hexagonal GaN, B(N), charge +4, B relaxed off the site, like an interstitial beside a vacancy, no free-carrier scattering, 1e20 defects/cm³ by HSE06 (partly with r2SCAN force constants) + T-matrix and Boltzmann transport (remark: the same calculation in r2SCAN missed its lab check on dopants that give free carriers; from a small supercell, whose images affect the defect strongly; the force constants are rough) → average defect scattering rate of 1 THz phonons from mass contrast alone 8.8e-05 ns⁻¹, average defect scattering rate of 1.5 THz phonons from mass contrast alone 0.00043 ns⁻¹, average defect scattering rate of 2 THz phonons from mass contrast alone 0.0013 ns⁻¹, average defect scattering rate of 3 THz phonons from mass contrast alone 0.0064 ns⁻¹, average defect scattering rate of 4 THz phonons from mass contrast alone 0.023 ns⁻¹, average defect scattering rate of 6 THz phonons from mass contrast alone 0.042 ns⁻¹
interstitial H in amorphous InGaZnO4 of low density (4.75 g/cm³), mean over sites, Fermi level at the conduction band minimum, against ½H2 by DFT-r2SCAN (remark: a learned potential made the glass; not checked against measurements) → formation energy at charge +1 -0.67 eV, formation energy E_f of the -1 charge state (-1 state restricted to the hydride) 0.81 eV
the reaction Mo((CH3)3CN)(N(CH3)2)* → Mo((CH3)3CN)* + N(CH3)2* on Mo(110) by rev-vdW-DF2 (remark: this method missed its lab check) → activation energy from the adsorbed reactant 0.71 eV
interstitial H at the (211) twin boundary in θ-CuAl2, 1.36 solute atoms per nm² by PBEsol + Landauer transport (remark: the same calculation in r2SCAN missed its lab check on pure metals' clean boundaries; may include another fault beside the boundary; may not be converged) → additional specific resistance due to the solute 0.045 fΩ m², areal resistance 0.912 fΩ m², average reflection probability R 47.4 %, Landauer conductance per unit area 0.5192 ×10¹⁵ S/m²
gaseous Si(OH)(OEt), name: ethoxo(hydroxo)silicon by binary-encounter-Bethe (BEB) theory on Hartree-Fock orbitals with an ωB97M-V threshold (remark: not checked against measurements) → ionization rate constant Kiz for Maxwellian electrons at Te = 2 eV 2.7e-16 m³/s, ionization rate constant Kiz for Maxwellian electrons at Te = 3 eV 2.1e-15 m³/s, ionization rate constant Kiz for Maxwellian electrons at Te = 5 eV 1.4e-14 m³/s, ionization rate constant Kiz for Maxwellian electrons at Te = 10 eV 7.3e-14 m³/s
[Cu(C₂H₇NO)(H₂O)₄]²⁺ complex in water, octahedral, doublet, ligand bound by 1 alcohol OH and 1 amine N, protonated at coordinated alcohol O; ligand, in any protonation state: ethanolamine by ωB97M-V/SMD//B3LYP-D4 with no outer waters → WBI(Cu–N_amine) 0.30, Wiberg bond order from Cu to the ligand's alcohol OH 0.15, lowest Cu–OH2 Wiberg bond index 0.07, highest Wiberg bond index (WBI) between Cu and a coordinated water molecule 0.17
TiF₄···N₂H₄ precursor complex on the gas-phase protolysis pathway to Ti(NH₂NH)F₃ + HF, singlet by ωB97X-D3(BJ) → S − S(separated reactants) at 298 K and 1 bar -140.6 J/(mol K), Hirshfeld fragment charge (first reactant) -0.24 e
a free-standing (0001) film of 6 cation layers cut from wurtzite (P63mc) AlN, 2×2 cell, with 3 × (NH2⁻ added on the positive face and H⁺ added on the negative face) per 33 Å² cell by one-shot HSE06 on r2SCAN+rVV10 orbitals and geometries (remark: this method missed its lab check; sensitive to the arrangement of H; the k-mesh can miss a band edge) → IE from the bulk valence band edge (P⁺ face) 6.38 eV, depth of the bulk valence band maximum below the vacuum level of the negative polar face 4.82 eV